Calculated properties

Formula & System & Theory & Remark & E$_{vac}$ − E$_{CBM}$ [eV] \\
\hline
NiCl2 & sheet & DFT (PBE) & - & 5.5 \\
ReVS4 & 2D form, uniaxial strain of +3% parallel to the shortest primitive vector & DFT (PBE) & - & 4.7 \\
ordered W$_{0.5}$Mo$_{0.5}$Se$_{2}$ & free-standing 2D crystal & hybrid DFT (HSE06) & - & 3.5 \\
ordered GaTe$_{0.5}$Se$_{0.25}$S$_{0.25}$ & free-standing 2D crystal & DFT (r2SCAN) & doubtful & 3.7 \\
MnCdCl$_{4}$ & free-standing 2D crystal, in-plane ε$_{xx}$ = ε$_{yy}$ = +2.4% & DFT (r2SCAN) & - & 3.9 \\
Sb2SSeI2 & sheet, -3% biaxial strain in its plane & HSE06@PBE & - & 4.0 \\
nickel iodide & free-standing 2D crystal & hybrid DFT (HSE06) & - & 4.0 \\
YCl3 & sheet & DFT (r2SCAN) & - & 3.2 \\
germanium selenide & free-standing 2D crystal & DFT (PBEsol) & - & 3.4 \\
MoW$_{2}$O$_{6}$ & free-standing 2D crystal & DFT (PBE) & - & 5.2 \\
CdSnSe$_{2}$ & free-standing 2D crystal & DFT (PBE) & doubtful & 3.8 \\
indium monotelluride & free-standing 2D crystal & HSE06@PBE & - & 3.5 \\
InYS$_{2}$Cl$_{2}$ & free-standing 2D crystal & RPBE & doubtful & 4.0 \\
thallium gallium diselenide & free-standing 2D crystal & DFT (r2SCAN) & doubtful & 4.2 \\
ordered In$_{0.5}$Ga$_{0.5}$S & free-standing 2D crystal, fixed InGaSe$_{2}$ cell & revTPSS & doubtful & 4.8 \\
hafnium disulfide & free-standing 2D crystal & MS2 & - & 5.1 \\
SnSSe & sheet & hybrid DFT (HSE06) & doubtful & 5.3 \\
vanadium diselenide & free-standing 2D crystal, in-plane ε$_{xx}$ = ε$_{yy}$ = +2% & rSCAN & - & 5.6 \\
copper(I) iodide & free-standing 2D crystal, +3% in-plane uniaxial strain perpendicular to the shortest lattice vector, other dimensions fixed & HSEsol & - & 2.4 \\
SnZrS$_{2}$Se$_{2}$ & free-standing 2D crystal & hybrid DFT (HSE06) & doubtful & 6.0 \\
ordered SnGePI$_{0.5}$Br$_{0.5}$ & free-standing 2D crystal, in-plane ε$_{xx}$ = ε$_{yy}$ = +0.75% & DFT (PBEsol) & doubtful: the k-points may have missed a band edge, or a crossing of bands & 4.3 \\
ScSbSeTe$_{2}$ & free-standing 2D crystal, in-plane ε$_{xx}$ = ε$_{yy}$ = +4% & DFT (r2SCAN) & doubtful & 4.5 \\
GeBi$_{2}$Te$_{4}$ & free-standing 2D crystal & DFT (r2SCAN) & doubtful & 4.6 \\
SnPbO$_{2}$ & free-standing 2D crystal & DFT (LDA) & doubtful & 3.1 \\